First-principles data

Crystal & Case & Theory & Remark & Result \\
\hline
gaseous Be(OH)2 & name: dihydroxoberyllium & ωB97M-V//ωB97X-D3(BJ) & not checked against measurements & vertical ionization potential 11.89 eV; adiabatic IE 11.47 eV \\
gaseous Ga(NH3) & name: amminegallium & PBE0-D3(BJ)//ωB97X-D3(BJ) & not checked against measurements & vertical ionization potential 5.02 eV; adiabatic IE 5.02 eV; EA (adiabatic, anion made up of loosely associated fragments) 0.15 eV; VDE of the anionic complex of weakly interacting fragments 0.50 eV \\
gaseous Rh(acac)(cod) & name: (acetylacetonato)(1,5-cyclooctadiene)rhodium & B2GP-PLYP-D3(BJ)//ωB97X-D3(BJ) & not checked against measurements & vertical ionization potential 7.33 eV; adiabatic IE 7.17 eV \\
gaseous FeF(CO)4 & name: tetracarbonylfluoroiron & r2SCAN-D4//ωB97X-D3(BJ) & not checked against measurements & vertical ionization potential 8.58 eV; vertical EA 1.72 eV \\
gaseous Si(CF3) & name: (trifluoromethyl)silicon & B2GP-PLYP-D3(BJ)//ωB97X-D3(BJ) & not checked against measurements & vertical ionization potential 8.44 eV; adiabatic ionization energy (rearranged cation) 6.55 eV; vertical EA 1.64 eV; E(neutral) − E(anion) at the anion's equilibrium geometry 1.91 eV \\
gaseous SeO2 & name: selenium dioxide & r2SCAN-D4//ωB97X-D3(BJ) & this method's mean absolute error is over its lab check's limit & vertical ionization potential 11.63 eV; adiabatic electron affinity (EA_a) 1.93 eV \\
gaseous InEt & name: ethylindium & r2SCAN-D4//ωB97X-D3(BJ) & not checked against measurements & vertical ionization potential 7.07 eV; adiabatic IE 6.78 eV; vertical EA 0.30 eV \\
gaseous WHF5 & name: pentafluorohydridotungsten & PBE0-D3(BJ)//ωB97X-D3(BJ) & not checked against measurements & vertical ionization potential 12.75 eV; adiabatic ionization energy (rearranged cation) 8.96 eV; vertical EA 2.11 eV; adiabatic electron affinity (EA_a) 2.92 eV; E(neutral) − E(anion) at the anion's equilibrium geometry 3.61 eV \\
gaseous Al(iPr)Cl2 & name: dichloro(isopropyl)aluminium & PBE0-D3(BJ)//ωB97X-D3(BJ) & - & vertical ionization potential 9.79 eV; adiabatic IE 8.83 eV \\
gaseous Zr(NH2)2 & name: diamidozirconium & ωB97M-V//ωB97X-D3(BJ) & not checked against measurements; a ground state's spin is unsure; spin-contaminated; not a one-electron transition, so may not be a spectrum's first strong band & vertical ionization potential 6.07 eV \\
gaseous BH2(SMe) & name: (methanethiolato)borane & CCSD(T)//ωB97X-D3(BJ) & not checked against measurements & vertical ionization potential 10.22 eV; adiabatic IE 9.75 eV \\
gaseous SbFBr & name: bromofluoroantimony & r2SCAN-D4//ωB97X-D3(BJ) & not checked against measurements & vertical ionization potential 8.40 eV; adiabatic IE 8.35 eV; vertical EA 1.36 eV \\
gaseous HfCl2(OtBu) & name: (tert-butoxo)dichlorohafnium & r2SCAN-D4//ωB97X-D3(BJ) & not checked against measurements & vertical ionization potential 7.29 eV; adiabatic IE 6.92 eV; vertical EA 0.72 eV; adiabatic electron affinity (EA_a) 0.74 eV; E(neutral) − E(anion) at the anion's equilibrium geometry 0.86 eV \\
gaseous FeCl2 & name: iron dichloride & CCSD(T)//ωB97X-D3(BJ) & not checked against measurements & vertical ionization potential 10.26 eV; adiabatic IE 10.10 eV; vertical EA 1.95 eV; adiabatic electron affinity (EA_a) 1.96 eV; E(neutral) − E(anion) at the anion's equilibrium geometry 2.02 eV \\
gaseous AlHBr2 & name: dibromohydridoaluminium & B2GP-PLYP-D3(BJ)//ωB97X-D3(BJ) & - & vertical ionization potential 10.78 eV; adiabatic IE 10.29 eV \\
gaseous GaMe2(NSi2H6) & name: (disilylamido)dimethylgallium & CCSD(T)//ωB97X-D3(BJ) & - & vertical ionization potential 9.47 eV \\
gaseous Hf(NH2)4 & name: tetraamidohafnium & PBE0-D3(BJ)//ωB97X-D3(BJ) & not checked against measurements & vertical ionization potential 8.51 eV; adiabatic IE 8.03 eV \\
gaseous Ru(CO)(N2) & name: carbonyl(dinitrogen)ruthenium & ωB97M-V//ωB97X-D3(BJ) & not checked against measurements & vertical ionization potential 7.48 eV; adiabatic IE 7.26 eV \\
gaseous OsF4 & name: osmium tetrafluoride & CCSD(T)//ωB97X-D3(BJ) & not checked against measurements; a large triples correction; a ground state's spin is unsure & vertical ionization potential 11.66 eV \\
gaseous GeClI3 & name: chlorotriiodogermane & PBE0-D3(BJ)//ωB97X-D3(BJ) & - & vertical ionization potential 9.27 eV \\
gaseous MoS & name: molybdenum monosulfide & ωB97M-V//ωB97X-D3(BJ) & not checked against measurements; spin-contaminated & vertical ionization potential 7.39 eV \\
gaseous WHCl3 & name: trichlorohydridotungsten & PBE0-D3(BJ)//ωB97X-D3(BJ) & not checked against measurements & vertical ionization potential 8.44 eV; adiabatic IE 8.21 eV; vertical EA 1.39 eV; adiabatic electron affinity (EA_a) 1.82 eV; E(neutral) − E(anion) at the anion's equilibrium geometry 2.53 eV \\
gaseous GaBr & name: gallium monobromide & ωB97M-V//ωB97X-D3(BJ) & - & vertical ionization potential 9.61 eV \\
gaseous HfI(NMe2)3 & name: tris(dimethylamido)iodohafnium & ωB97M-V//ωB97X-D3(BJ) & not checked against measurements & vertical ionization potential 8.11 eV; adiabatic IE 7.53 eV \\
gaseous NbOCl3 & name: trichlorooxoniobium & CCSD(T)//ωB97X-D3(BJ) & not checked against measurements & vertical ionization potential 12.14 eV; adiabatic IE 11.83 eV; vertical EA 1.55 eV; adiabatic electron affinity (EA_a) 2.17 eV; E(neutral) − E(anion) at the anion's equilibrium geometry 2.58 eV \\
gaseous GeH2(NH2)2 & name: diaminogermane & CCSD(T)//ωB97X-D3(BJ) & not checked against measurements & vertical ionization potential 9.75 eV; adiabatic IE 8.78 eV \\
gaseous Ir(NH3) & name: ammineiridium & PBE0-D3(BJ)//ωB97X-D3(BJ) & not checked against measurements & vertical ionization potential 6.76 eV; adiabatic IE 6.79 eV; EA (adiabatic, anion made up of loosely associated fragments) 0.79 eV; VDE of the anionic complex of weakly interacting fragments 1.66 eV \\
gaseous MoCl3(NMe2) & name: trichloro(dimethylamido)molybdenum & ωB97M-V//ωB97X-D3(BJ) & not checked against measurements & vertical ionization potential 7.96 eV; adiabatic IE 7.64 eV; vertical EA 1.46 eV; adiabatic electron affinity (EA_a) 2.27 eV; E(neutral) − E(anion) at the anion's equilibrium geometry 3.18 eV \\
gaseous Si(tBu)F2 & name: (tert-butyl)difluorosilicon & ωB97M-V//ωB97X-D3(BJ) & not checked against measurements & vertical ionization potential 8.22 eV; adiabatic IE 7.18 eV; vertical EA 1.12 eV; E(neutral) − E(anion) at the anion's equilibrium geometry 2.30 eV \\
gaseous GeH(NH2) & name: amidohydridogermanium & PBE0-D3(BJ)//ωB97X-D3(BJ) & not checked against measurements & vertical ionization potential 9.00 eV; adiabatic IE 8.63 eV; adiabatic electron affinity (EA_a) 0.22 eV; E(neutral) − E(anion) at the anion's equilibrium geometry 0.46 eV \\
gaseous IrOBr4 & name: tetrabromooxoiridium & PBE0-D3(BJ)//ωB97X-D3(BJ) & not checked against measurements; lacks the spin-orbit correction & vertical ionization potential 9.61 eV \\
gaseous Ni(CO)(PF3) & name: carbonyl(trifluorophosphine)nickel & ωB97M-V//ωB97X-D3(BJ) & not checked against measurements; the double hybrid and the other functionals disagree & vertical ionization potential 7.88 eV; adiabatic IE 7.19 eV; vertical EA 0.37 eV; adiabatic electron affinity (EA_a) 0.64 eV; E(neutral) − E(anion) at the anion's equilibrium geometry 0.94 eV \\